First-principles data

zinc-blende BN, B vacancy defect, charge -2, spin 1/2, about C3v symmetry, nucleus: B with 4 N at 1.48 to 1.61 Å, 4.02 Å from the atom with the most spin, mean of 3 alike
functional: DD-PBE0 on HSE06 geometries
isotropic ¹¹B hyperfine coupling a: 0.26 MHz
axial ¹¹B hyperfine coupling b (A∥ = a + 2b): 0.72 MHz
quadrupole coupling eQVzz/h of ¹¹B: -1.28 MHz
net spin on the atom (in its Voronoi cell): 0.003 electrons

α-quartz SiO2 in P3221, B on Si's site next to interstitial H, charge +1, spin 1/2, about C1 symmetry, nucleus: B with 4 O at 1.37 to 1.60 Å, part of the defect, 1.48 Å from the atom with the most spin
functional: PBEsol on HSE06 geometries
remark: HSE06, which gave the structure, may spread the hole too far
isotropic ¹¹B hyperfine coupling a: -13.2 MHz
axial ¹¹B hyperfine coupling b (A∥ = a + 2b): -2.08 MHz
quadrupole coupling eQVzz/h of ¹¹B: -1.41 MHz
net spin on the atom (in its Voronoi cell): -0.010 electrons

4H-SiC in P6_3mc, C vacancy defect complexed with a B dopant on a Si site, 4H polytype, charge 0, spin 1/2, on the hexagonal site of C and the quasi-cubic site of Si, about Cs symmetry, nucleus: B with 3 C at 1.63 to 1.64 Å, part of the defect, 3.54 Å from the atom with the most spin
functional: PBEsol on HSE06 geometries
isotropic ¹¹B hyperfine coupling a: -0.46 MHz
axial ¹¹B hyperfine coupling b (A∥ = a + 2b): 0.60 MHz
quadrupole coupling eQVzz/h of ¹¹B: 3.74 MHz
net spin on the atom (in its Voronoi cell): 0.007 electrons

diamond cubic Si, B-vacancy complex, charge 0, spin 1/2, about Cs symmetry, nucleus: B with 3 Si at 2.03 to 2.04 Å, part of the defect, 4.37 Å from the atom with the most spin
functional: DD-PBE0 on HSE06 geometries
isotropic ¹¹B hyperfine coupling a: 0.87 MHz
axial ¹¹B hyperfine coupling b (A∥ = a + 2b): 0.78 MHz
quadrupole coupling eQVzz/h of ¹¹B: 3.97 MHz
net spin on the atom (in its Voronoi cell): 0.007 electrons